Simulation summary

| formula | symmetry | method | result |
|---|---|---|---|
| Rh5Pt3 | P4/mmm | r²SCAN | mean Bader basin volume (Rh) 13.5 Å³; mean Bader basin volume (Pt) 15.7 Å³ |
| orthorhombic YIrGa2 | Cmcm | r²SCAN | mean Bader basin volume (Y) 15.0 Å³; mean Bader basin volume (Ir) 24.6 Å³; mean Bader basin volume (Ga) 16.7 Å³ |
| orthorhombic C7H14Cl2O3 | Pmn2_1 | r²SCAN+rVV10 | mean Bader basin volume (C) 7.9 Å³; mean Bader basin volume (H) 6.4 Å³; mean Bader basin volume (O) 13.5 Å³; mean Bader basin volume (Cl) 31.0 Å³ |
| CaPdGa3 | Cmcm | r²SCAN | mean Bader basin volume (Ca) 14.2 Å³; mean Bader basin volume (Pd) 23.2 Å³; mean Bader basin volume (Ga) 19.2 Å³ |
| Cs3CaHg2F9 | P-3m1 | r²SCAN | mean Bader basin volume (Cs) 33.2 Å³; mean Bader basin volume (Ca) 11.4 Å³; mean Bader basin volume (Hg) 17.6 Å³; mean Bader basin volume (F) 15.4 Å³ |
| rhombohedral Mg12In6Ga | R-3 | r²SCAN | mean Bader basin volume (Mg) 10.8 Å³; mean Bader basin volume (In) 44.9 Å³; mean Bader basin volume (Ga) 36.7 Å³ |
| monoclinic MnAlPa2O8 | C2/m | r²SCAN | mean Bader basin volume (Mn) 9.4 Å³; mean Bader basin volume (Al) 3.7 Å³; mean Bader basin volume (Pa) 15.5 Å³; mean Bader basin volume (O) 13.5 Å³ |
| orthorhombic Sm3FeO6 | Cmc2_1 | r²SCAN+U | mean Bader basin volume (Sm) 15.4 Å³; mean Bader basin volume (Fe) 10.2 Å³; mean Bader basin volume (O) 14.5 Å³ |
| triclinic K4MnMo3O12 | P-1 | r²SCAN+U | mean Bader basin volume (K) 20.4 Å³; mean Bader basin volume (Mn) 10.6 Å³; mean Bader basin volume (Mo) 11.2 Å³; mean Bader basin volume (O) 18.9 Å³ |
| tetragonal Hf5Mn4Pt | P4/mmm | r²SCAN | mean Bader basin volume (Hf) 14.8 Å³; mean Bader basin volume (Mn) 17.7 Å³; mean Bader basin volume (Pt) 22.6 Å³ |
| orthorhombic La6Cu5Au | Immm | r²SCAN | mean Bader basin volume (La) 23.9 Å³; mean Bader basin volume (Cu) 24.5 Å³; mean Bader basin volume (Au) 31.1 Å³ |
| tetragonal LaCuGe | I4_1md | r²SCAN | mean Bader basin volume (La) 22.9 Å³; mean Bader basin volume (Cu) 18.3 Å³; mean Bader basin volume (Ge) 24.9 Å³ |